Computed values

Crystal, System, Functional, Remark, Result
Si-terminated IrSi(011) with one Ir atom 0.8 Å below the surface replaced by Ti, axes b < a < c, rev-vdW-DF2, -, Δz of Ti from the topmost clean-surface atoms (positive outward) -0.77 angstrom; Ti displacement from the ideal lattice site 0.23 angstrom; nearest Ti–Si separation 2.52 angstrom; nearest Ti–Ir separation 2.68 angstrom; Bader effective charge of Ti 1.32 e; maximum relaxation distance of any host atom 0.32 angstrom
non-crystalline SiO2 with 4.1 surface OH groups per square nanometer, "(cyclopentadienyl)tris(dimethylamido)hafnium adsorbed on a full inhibitor layer of butyl(dimethylamino)dimethylsilane (bound by SiMe2(nBu)(NMe2) + H* → SiC6H15* + C2H7N; 2.1 per nm²), 1.45 nm² cell, gas at 10 Pa", transition-state theory on optB88-vdW//r2SCAN+rVV10, not checked against measurements; one patch of a glass that a learned potential made; the slab has a lower form; with estimated vibrations, "log10 of the equilibrium fractional coverage of the molecular (non-dissociated) precursor state at 250 °C, ignoring its reactions -5.5"